formula	symmetry	case	method	result
LuMnRh₂	No. 225	-	DFT-PBE	DOS within ~0.2 eV of EF 0.469 states/eV per atom; mean Fermi speed 3.321 10⁵ m/s; spin polarization near EF 39.24 %; highest spin magnetic moment among all atomic sites 3.771 μB
AlCTaTi	No. 160	on the lattice of TiTaCSi	RPBE	DOS within ~0.2 eV of EF 0.356 states/eV per atom; mean Fermi speed 3.748 10⁵ m/s